Calculated properties

[PET-OMAD-S (machine-learned potential)] Ga3AlPN2As in Pm, #6: aggregate shear-wave velocity V_S = 3.592 km s⁻¹, elastic-constant Debye temperature T_D = 475.7 K
[PET-OMat-S (machine-learned potential)] Sr3MgHf2Zr2Sb8 in C2/m: aggregate shear-wave velocity V_S = 1.885 km s⁻¹, elastic-constant Debye temperature T_D = 203.3 K
[r2SCAN meta-GGA] TiNbRh6In4 in I4/mmm, #139: aggregate shear-wave velocity V_S = 2.030 km s⁻¹, elastic-constant Debye temperature T_D = 269.4 K
[PET-OMat-S (machine-learned potential)] Mg2Pd2Ag9Au3 in Amm2: aggregate shear-wave velocity V_S = 1.618 km s⁻¹, elastic-constant Debye temperature T_D = 209.4 K
[PET-OMAD-S (machine-learned potential)] ordered SnHf0.75Zr0.25S3 in Pm, #6: aggregate shear-wave velocity V_S = 1.921 km s⁻¹, elastic-constant Debye temperature T_D = 223.3 K
[HSE06 hybrid DFT] B5P2AsBiSb in P1, #1: aggregate shear-wave velocity V_S = 4.557 km s⁻¹, elastic-constant Debye temperature T_D = 610.5 K
[PET-OMat-S (machine-learned potential)] Sc5Sb2P2Se in C2/m, #12: aggregate shear-wave velocity V_S = 3.151 km s⁻¹, elastic-constant Debye temperature T_D = 373.0 K
[MACE-MPA-0 (machine-learned potential)] Cu4InSn2Bi in Pmm2: aggregate shear-wave velocity V_S = 1.552 km s⁻¹, elastic-constant Debye temperature T_D = 191.8 K
[SevenNet-l3i5 (machine-learned potential)] Sr2CaNi9 in R3m, #160: aggregate shear-wave velocity V_S = 2.498 km s⁻¹, elastic-constant Debye temperature T_D = 335.4 K
[SevenNet-0 (machine-learned potential)] Hf2Zr4Sn2Ge in Amm2: aggregate shear-wave velocity V_S = 1.526 km s⁻¹, elastic-constant Debye temperature T_D = 183.4 K
[PET-OMat-S (machine-learned potential)] Nb2CrFe2Ru in C2/m: aggregate shear-wave velocity V_S = 2.690 km s⁻¹, elastic-constant Debye temperature T_D = 373.3 K
[PET-MAD-S 1.6+D3(BJ) (machine-learned potential)] ordered SrSi0.25Ge0.75F in Pm, #6: aggregate shear-wave velocity V_S = 2.837 km s⁻¹, elastic-constant Debye temperature T_D = 343.8 K
[r2SCAN meta-GGA] Pd7CuAu in Cm: aggregate shear-wave velocity V_S = 1.925 km s⁻¹, elastic-constant Debye temperature T_D = 263.2 K
[DFT (PBEsol)] K2Pd3Se4 in Fmmm, #69: aggregate shear-wave velocity V_S = 1.250 km s⁻¹, elastic-constant Debye temperature T_D = 143.0 K
[PET-OMat-S (machine-learned potential)] ordered RbCuMnTe0.5S1.5 in C2, #5 (remark: not the ground state): aggregate shear-wave velocity V_S = 1.635 km s⁻¹, elastic-constant Debye temperature T_D = 187.7 K
[PET-OMAD-S (machine-learned potential)] LaY5Sb4As2 in P1, #1: aggregate shear-wave velocity V_S = 2.343 km s⁻¹, elastic-constant Debye temperature T_D = 256.4 K
[SevenNet-l3i5 (machine-learned potential)] Ni7PdSe8 in P-3m1, #164: aggregate shear-wave velocity V_S = 1.555 km s⁻¹, elastic-constant Debye temperature T_D = 209.7 K
[MACE-MPA-0 (machine-learned potential)] ordered Rb4PtAs1.5P0.5 in Cm, #8: aggregate shear-wave velocity V_S = 1.065 km s⁻¹, elastic-constant Debye temperature T_D = 103.6 K
[r2SCAN meta-GGA] Nb5VNi2 in P-4m2, #115: aggregate shear-wave velocity V_S = 3.171 km s⁻¹, elastic-constant Debye temperature T_D = 421.8 K
[DFT (PBEsol)] Co2PtPd in P4/mmm, #123: aggregate shear-wave velocity V_S = 2.913 km s⁻¹, elastic-constant Debye temperature T_D = 413.1 K
[r2SCAN meta-GGA] PtCoGe in P3m1 (remark: doubtful: it relaxed to a cell whose proportions differ from the given one's by over 8%): aggregate shear-wave velocity V_S = 1.753 km s⁻¹, elastic-constant Debye temperature T_D = 242.9 K
[SevenNet-l3i5 (machine-learned potential)] Co3NiB4 in Cm, #8: aggregate shear-wave velocity V_S = 3.671 km s⁻¹, elastic-constant Debye temperature T_D = 618.9 K
[PET-OMat-S (machine-learned potential)] AlGa4Sb3Se3 in Pmm2, #25: aggregate shear-wave velocity V_S = 2.038 km s⁻¹, elastic-constant Debye temperature T_D = 217.8 K
[PET-OMat-S (machine-learned potential)] ordered SrCuInSe1.5S1.5 in Cm, #8: aggregate shear-wave velocity V_S = 1.867 km s⁻¹, elastic-constant Debye temperature T_D = 219.6 K
[r2SCAN meta-GGA] MoWCoNi2Si4 in Cm, #8: aggregate shear-wave velocity V_S = 3.149 km s⁻¹, elastic-constant Debye temperature T_D = 437.3 K
[PET-MAD-S 1.6 (machine-learned potential)] La5TlSe2S2 in Cm, #8: aggregate shear-wave velocity V_S = 2.242 km s⁻¹, elastic-constant Debye temperature T_D = 244.9 K
[r2SCAN meta-GGA] Sc4AsP2Se in P4/mmm, #123: aggregate shear-wave velocity V_S = 4.014 km s⁻¹, elastic-constant Debye temperature T_D = 491.0 K
[MACE-MPA-0 (machine-learned potential)] CsRbIn2As2O in Cm, #8: aggregate shear-wave velocity V_S = 1.649 km s⁻¹, elastic-constant Debye temperature T_D = 176.3 K
[DFT (PBEsol)] Ti3FeRu5Si3 in Imm2, #44: aggregate shear-wave velocity V_S = 4.057 km s⁻¹, elastic-constant Debye temperature T_D = 574.9 K
[r2SCAN meta-GGA] ReWCr10 in P-1, #2: aggregate shear-wave velocity V_S = 3.731 km s⁻¹, elastic-constant Debye temperature T_D = 540.0 K
[DFT (PBEsol)] BaAlAsPO8 in P3m1, #156: aggregate shear-wave velocity V_S = 3.038 km s⁻¹, elastic-constant Debye temperature T_D = 417.9 K
[SevenNet-0 (machine-learned potential)] YLuBiSbO8 in C2, #5: aggregate shear-wave velocity V_S = 2.769 km s⁻¹, elastic-constant Debye temperature T_D = 391.5 K